DFT results

| Formula | Symmetry | Case | Method | Remark | Result | experiment |
|---|---|---|---|---|---|---|
| CaMg8Y3 | P3m1, trigonal | neutral carbon interstitial defect (C_i), cell size N_atoms = 36 | r2SCAN meta-GGA | - | maximum host-atom displacement 0.303 Å | - |
| IrCo | R-3m | (0001) surface, 8.3 Å film | r2SCAN meta-GGA | - | density of electronic states g(E) within roughly 0.2 eV on either side of the Fermi level 0.867 states/eV per atom; electron spin polarization in an energy window around E_F -47.84 %; largest on-site spin moment 2.167 Bohr magnetons | - |
| Al3C3Gd | P63/mmc, hexagonal | neutral carbon monovacancy (V_C) (3-fold site), cell size N_atoms = 42 | HSE06 hybrid DFT | - | density of electronic states g(E) within roughly 0.4 eV on either side of the Fermi level 0.092 states/eV per atom; electron spin polarization in an energy window around E_F 18.96 %; net spin magnetisation per cell 43.51 Bohr magnetons; largest on-site spin moment 7.066 Bohr magnetons | - |
| PdAuSnSb | - | (11-20) film, about 8 Å thick | optB88-vdW | - | density of electronic states g(E) within roughly 0.2 eV on either side of the Fermi level 0.457 states/eV per atom | - |
| Mg2O8P2Sr | P-3, trigonal | (10-11) face, 3.9 Å thick film | HSE12s | - | EA 2.06 eV | - |
| BaTiO3 | Amm2 | Cr substituting for Ti, 1 in 8 | B3LYP | doubtful: the cell isn't fully relaxed | calculated largest gap near E_F 2.875 eV; calculated energy gap between occupied and unoccupied states 2.875 eV; net spin magnetisation per cell 2 Bohr magnetons; largest on-site spin moment 1.672 Bohr magnetons | undoped BaTiO3 (perovskite, P4mm): band gap = 3.3 eV (approximate) |
| In3PtSc4 | P4/mmm, tetragonal | neutral scandium monovacancy (V_Sc) (12-fold site), cell size N_atoms = 32 | HSE06 hybrid DFT | - | density of electronic states g(E) within roughly 0.4 eV on either side of the Fermi level 0.520 states/eV per atom | - |
| CoNi2Pd | Cm, monoclinic | neutral antisite nickel on the cobalt sublattice (Ni_Co), 36-atom simulation cell, with respect to the elemental phases | MACE-MPA-0 (machine-learned potential) | - | defect formation energy 0.11 eV | - |
| Si6Ti3V4Zr3 | Amm2, orthorhombic | neutral vanadium self-interstitial, 32-atom simulation cell, with respect to the elemental phases | DFT-LDA | doubtful: it includes the strain energy of another functional's geometry | defect formation energy 1.49 eV | - |
| Ge4SSe7Sn4 | Pm, monoclinic | bromine incorporated on the selenium sublattice (Br_Se) (site 5 of 5), 1 out of 14 | DFT-LDA | doubtful: it includes the strain energy of another functional's geometry | substitution energy E_sub -0.12 eV | - |
| Cs2S4SrZn2 | C2/m, monoclinic | - | DFT (PBEsol) | - | lattice parameter along the a axis 15.73 Å; b 4.066 Å; unit cell dimension c 8.091 Å; crystal density 4.183 g/cc; average nearest-neighbor distance 2.629 Å; lattice parameter β (conventional cell) 110.0 deg | - |
| Ca2Sn2AsP | P4mm | (110) surface, 11.8 Å film | BEEF-vdW | - | density of electronic states g(E) within roughly 0.2 eV on either side of the Fermi level 0.290 states/eV per atom | - |
| HgS3Zn2 | - | (11-20)-oriented film, approximately 8 Å thick, indexed in the unit cell of the ordered structure | DFT (PBEsol) | - | calculated VBM–CBM gap 1.63 eV | - |
| AuFePt2 | P4/mmm, tetragonal | (1 1 0) face, 7.8 Å thick film | DFT-LDA | doubtful: it includes the strain energy of another functional's geometry | surface energy σ 2.26 J m⁻² | - |
| AgInSn | P2/m | neutral In-on-Sn antisite, 24-atom cell, from the pure elements | DFT (PBEsol) | - | defect formation energy -0.05 eV | - |
| CuInMgTe3 | Cm, monoclinic | (0 1 0) face, 4.4 Å thick film | HSE06 hybrid DFT | - | EA 3.32 eV | - |
| hexalithium uranate | R-3m, rhombohedral | nitrogen incorporated on the oxygen sublattice (N_O), 1 out of 24 | rVV10+U | - | net spin magnetisation per cell 1 Bohr magnetons; largest on-site spin moment 0.342 Bohr magnetons | - |
| Ca2Hg2S7Zn3 | Cm, monoclinic | - | DFT (PBEsol) | - | heat of formation -0.90 eV atom⁻¹ | - |
| C4Si2Ta3Ti3 | P-3m1, trigonal | neutral silicon monovacancy (V_Si), cell size N_atoms = 48 | r²SCAN+SOC | - | density of electronic states g(E) within roughly 0.4 eV on either side of the Fermi level 0.344 states/eV per atom | - |
| Cd3Zn5Se8 | Pmm2 | neutral Zn vacancy (site 1 of 5), 32-atom cell, from the pure elements | r²SCAN+D4 | - | defect formation energy 3.85 eV | - |
| Cd4STe4Zn | R3m, rhombohedral | (11-20) face, 4.4 Å thick film | HSE06 hybrid DFT | - | average nearest-neighbor distance 2.621 Å; extent of the slab's atomic coordinates along the surface normal 2.982 Å; shortest nearest-neighbor distance 2.462 Å | - |
| tantalum carbosulfide | - | 2D slab | r2SCAN meta-GGA | - | electron work function 5.49 eV | - |
| Ga2Sr2Zn | C2/m, monoclinic | (0 1 0) face, 9.4 Å thick film | DFT (PBEsol) | - | density of electronic states g(E) within roughly 0.2 eV on either side of the Fermi level 0.633 states/eV per atom | - |
| ScHf2N3 | P-3m1 | - | OFR2 | - | calculated VBM–CBM gap 0.00 eV | - |
| PbSn4Se5 | C2/m | (100) surface, 6.1 Å film | SG4 | doubtful: the cells may differ in a second way, such as a distortion that only some of them made, so their differences needn't come from the stated change | ionization potential (IP) 4.66 eV | - |
| C4Ta2TiW | I-4m2, tetragonal | (1 0 0) face, 11.0 Å thick film | r2SCAN meta-GGA | - | surface energy σ 1.56 J m⁻² | - |
| In2Al4As3Sb3 | P3m1 | neutral Al-on-Sb antisite (site 2 of 3), 48-atom cell | DFT-LDA | doubtful | net spin magnetisation per cell 0.198 Bohr magnetons; largest on-site spin moment 0.010 Bohr magnetons | - |
| B2Ca3Pt6Si | C2/m, monoclinic | - | r²SCAN+SOC | - | density of electronic states g(E) within roughly 0.4 eV on either side of the Fermi level 0.321 states/eV per atom | - |
| Ga4Mo2Zr | I4/mmm, tetragonal | - | PET-OMat-S (machine-learned potential) | - | elastic stiffness c44 72.45 GPa; highest Gamma-point phonon wavenumber of the calculated cell 290.3 cm-1; Poisson's ratio (Hill) 0.249; longitudinal sound velocity v_l (polycrystalline) 5.624 km s⁻¹; speed of sound (shear waves, polycrystal) 3.250 km s⁻¹; θ_D from elastic constants 422.7 K | - |
| GeTi3 | Cmcm, orthorhombic | - | r2SCAN meta-GGA | - | density of electronic states g(E) within roughly 0.2 eV on either side of the Fermi level 0.748 states/eV per atom | - |
| TaRhCoZn | I-4m2 | neutral Ta vacancy, 32-atom cell | SOGGA | - | density of electronic states g(E) within roughly 0.4 eV on either side of the Fermi level 0.557 states/eV per atom | - |
| YMnGe | P4/nmm | (001) surface, 14.3 Å film | MACE-MPA-0 (machine-learned potential) | - | surface energy σ 0.78 J m⁻² | - |